DD-RSH-CAM run on AlGa7As8 (space group F-43m, no. 216), Ir dopant on an Al site, chemically ordered alloy (remark: a charge may not be stable) finished: highest stable defect charge state = 2 e, minimum stable charge state = -2 e
DD-RSH-CAM run on Zn3MgSe4 (space group P-43m, no. 215), I dopant on a Se site, chemically ordered alloy (remark: this method missed its lab check) finished: highest stable defect charge state = 1 e, minimum stable charge state = 0.00 e
DD-RSH-CAM run on HZO (space group P-1, no. 2), K dopant on a Hf site, chemically ordered alloy (remark: a further charge may be stable) finished: highest stable defect charge state = 1 e, minimum stable charge state = -3 e
r2SCAN+rVV10 with HSE06 band edges run on Al4Sb3As (space group P-43m, no. 215), Mg dopant on an Al site, chemically ordered alloy (remark: this method missed its lab check) finished: highest stable defect charge state = 0.00 e, minimum stable charge state = -1 e
HSE06 run on ferroelectric LiNbO3 (space group R3c), Ni on Nb's site (remark: a further charge may be stable; the carriers may be the host's own; a charge may not be stable; this method missed its lab check) finished: highest stable defect charge state = 3 e
HSE06 run on rock-salt PbSe (space group Fm-3m), Er on Pb's site (remark: a further charge may be stable; this method missed its lab check) finished: highest stable defect charge state = 1 e, minimum stable charge state = 0.00 e
HSE06 run on tetragonal germanium dioxide, interstitial N atom (remark: a lower state may be missing; a further charge may be stable; this method missed its lab check) finished: highest stable defect charge state = 3 e
r2SCAN+rVV10 with HSE06 band edges run on rhombohedral Bi2Se3 (space group R-3m), As on Se's site, on the 6c site with 3 Bi neighbours at a mean 2.85 Å (remark: a further charge may be stable; a charge may not be stable; this method missed its lab check) finished: highest stable defect charge state = 5 e, minimum stable charge state = -1 e
HSE06 run on Ge4SeS3 (space group P-1, no. 2), Cd dopant on a Ge site, alloy with ordered site occupancy, 2i crystallographic site with 3 adjacent sulfur atoms, 2.44 Å away on average (remark: a further charge may be stable) finished: highest stable defect charge state = 0.00 e, minimum stable charge state = -2 e
r2SCAN+rVV10 with HSE06 band edges run on Al2SbAs (space group P-4m2, no. 115), Na dopant on an Al site, chemically ordered alloy (remark: a further charge may be stable) finished: highest stable defect charge state = -1 e, minimum stable charge state = -2 e
HSE06 run on rhombohedral barium titanate, Rh dopant on a Ba site finished: highest stable defect charge state = 3 e, minimum stable charge state = -1 e
r2SCAN with HSE06 band edges run on MgZnO2 (space group Pmc21), Li on Zn's site, an ordered alloy (remark: a further charge may be stable; this method missed its lab check) finished: highest stable defect charge state = 0.00 e, minimum stable charge state = -1 e
r2SCAN+rVV10 with HSE06 band edges run on AlIn3As4 (space group P-43m, no. 215), interstitial K atom, chemically ordered alloy (remark: a lower state may be missing) finished: highest stable defect charge state = 1 e, minimum stable charge state = 0.00 e
HSE06 run on silicon carbodiimide nitride (space group Aea2, no. 41), interstitial Mo atom (remark: a lower state may be missing; this method missed its lab check) finished: highest stable defect charge state = 3 e